First-principles data

Within transition-state theory on optB88-vdW//r2SCAN+rVV10 (no better than guessing on published processes), the initial uptake of Hf(NO3)4 with no inhibitor on non-crystalline MoO3 bearing 4.1 surface OH per nm² as a stand-in for the native oxide of Mo metal in comparison with non-crystalline SiO2 bearing 4.1 surface OH per nm² (precursor pressure of 10 Pa) (remark: r2SCAN+rVV10 missed its lab check on sticking probabilities; first steps on ideal surfaces, not a film's selectivity; one patch of a glass that a learned potential made; the slab has a lower form; this approach missed its lab check on selectivity) is found to have a log₁₀(r(oxidised Mo)/r(SiO2)), T = 250 °C of 2.4 and a log₁₀(r(oxidised Mo)/r(SiO2)), T = 350 °C of 2.9.